the study of a defect (r²SCAN, against HSE06's band edges) run on scheelite-type scandium orthovanadate, missing O atom finished: O vacancy formation energy under O-poor conditions with the Fermi level at mid-gap = 0.03 eV
the study of a defect (r²SCAN, against HSE06's band edges) run on Ca2Ge7O16 (P-4b2), O vacancy finished: O vacancy formation energy under O-poor conditions with the Fermi level at mid-gap = 0.69 eV
the study of a defect (r²SCAN, against HSE06's band edges) run on rhombohedral Ga3O3N (R-3m), missing O atom finished: O vacancy formation energy under O-poor conditions with the Fermi level at mid-gap = 1.13 eV
the study of a defect (r²SCAN, against HSE06's band edges) run on monoclinic Ba2Ta6O15(TeO3)2 (C2/m), missing O atom finished: O vacancy formation energy under O-poor conditions with the Fermi level at mid-gap = 0.47 eV
the study of a defect (r²SCAN, against HSE06's band edges) run on monoclinic lutetium orthotantalate (P2/c), missing O atom finished: O vacancy formation energy under O-poor conditions with the Fermi level at mid-gap = -0.18 eV
the study of a defect (r²SCAN, against HSE06's band edges) run on orthorhombic lanthanum lutetium oxide (Pnma), missing O atom finished: O vacancy formation energy under O-poor conditions with the Fermi level at mid-gap = -0.15 eV
the study of a defect (r²SCAN, against HSE06's band edges) run on monoclinic Na3InO3 (P2_1/c), missing O atom finished: O vacancy formation energy under O-poor conditions with the Fermi level at mid-gap = -0.78 eV